| compound | symmetry | case | method | surface energy γ [J/m²] |
|---|---|---|---|---|
| (1 1 0)-oriented Sc4PtGa3 surface | Pmm2 | - | DFT (r2SCAN) | 1.30 |
| Nb8Fe | Fmmm | (010) surface, no spin | DFT (r2SCAN) | 2.38 |
| (1 1 4)-oriented Hf3ZrO8 surface | I-42m | - | DFT (r2SCAN) | 1.33 |
| (3 3 2)-oriented Mn8Rh surface | I4/mmm | - | DFT (r2SCAN) | 1.89 |